- the gas-phase dissociative electron attachment e⁻ + CHBrI2 → CHBrI⁻ + I: r2SCAN-D4//ωB97X-D3(BJ) (remark: not checked against measurements) thermochemical threshold at 0 K 0.04 eV
- PF3⁻ formation from gaseous Cr(PF3)2 by electron-induced ion-pair dissociation, leaving Cr(PF3)⁺: r2SCAN-D4//ωB97X-D3(BJ) (remark: not checked against measurements) thermochemical threshold at 0 K 7.00 eV
- gas-phase DEA pathway of AlCl3(AsH3) with AlCl3⁻ as the ionic fragment and AsH3 as the neutral fragment: r2SCAN-D4//ωB97X-D3(BJ) (remark: not checked against measurements) thermochemical threshold at 0 K -0.83 eV
- the gas-phase dissociative ionization e⁻ + WOF4(AsH3) → WOF4 + AsH3⁺ + 2 e⁻: B2GP-PLYP-D3(BJ)//ωB97X-D3(BJ) (remark: not checked against measurements) thermochemical threshold at 0 K 10.14 eV
- gas-phase dissociative ionization e⁻ + AlH2(nPr) → AlH2⁺ + nPr + 2 e⁻: CCSD(T)//ωB97X-D3(BJ) (remark: not checked against measurements) thermochemical threshold at 0 K 10.39 eV
- gas-phase ion-pair formation e⁻ + SnCl(OEt) → Sn(OEt)⁺ + Cl⁻ + e⁻: ωB97M-V//ωB97X-D3(BJ) (remark: not checked against measurements) thermochemical threshold at 0 K 6.95 eV
- gas-phase dissociative ionization e⁻ + AlCl2(dmae) → AlCl2⁺ + dmae + 2 e⁻, dmae: 2-dimethylaminoethoxo: ωB97M-V//ωB97X-D3(BJ) (remark: not checked against measurements) thermochemical threshold at 0 K 13.93 eV
- gas-phase ion-pair formation e⁻ + Au(CNMe) → Au⁺ + CNMe⁻ (as loosely held pieces) + e⁻, CNMe: methyl isocyanide: ωB97M-V//ωB97X-D3(BJ) (remark: not checked against measurements) thermochemical threshold at 0 K 9.98 eV
- reaction Mo(C4H6)(CO)4(g) + e⁻ → Mo(C4H6)(CO)3⁺(g) + CO(g) + 2e⁻, ligand: butadiene: r2SCAN-D4//ωB97X-D3(BJ) (remark: not checked against measurements) thermochemical threshold at 0 K 9.01 eV
- the gas-phase dissociative electron attachment e⁻ + VI3 → VI2 + I⁻: ωB97M-V//ωB97X-D3(BJ) (remark: not checked against measurements) thermochemical threshold at 0 K -1.11 eV
- NH2⁻ + Sn(NH2) fragmentation channel in DEA to gaseous Sn(NH2)2: r2SCAN-D4//ωB97X-D3(BJ) (remark: not checked against measurements) thermochemical threshold at 0 K 2.55 eV
- gas-phase electron-impact dissociative ionization e + Se(CF3)Cl → Se(CF3)⁺ + Cl + 2e: ωB97M-V//ωB97X-D3(BJ) (remark: not checked against measurements) thermochemical threshold at 0 K 12.54 eV
- gas-phase dissociative ionization e⁻ + HfEtCl → HfEt⁺ (rearranged) + Cl + 2 e⁻: ωB97M-V//ωB97X-D3(BJ) (remark: not checked against measurements; the spin-orbit correction may lower a closed shell slightly too much; spin-contaminated) thermochemical threshold at 0 K 11.53 eV
- electron-impact polar dissociation of MgCl gas to Cl⁻ + Mg⁺: ωB97M-V//ωB97X-D3(BJ) (remark: not checked against measurements) thermochemical threshold at 0 K 7.17 eV
- gas-phase ion-pair formation e⁻ + furan → C4H3O⁺ (SMILES [c]1ccoc1) + H⁻ + e⁻: CCSD(T)//ωB97X-D3(BJ) (remark: not checked against measurements) thermochemical threshold at 0 K 13.40 eV
- the gas-phase ion-pair formation e⁻ + WOCl4 → WCl4⁺ + O⁻ + e⁻: B2GP-PLYP-D3(BJ)//ωB97X-D3(BJ) (remark: not checked against measurements) thermochemical threshold at 0 K 13.00 eV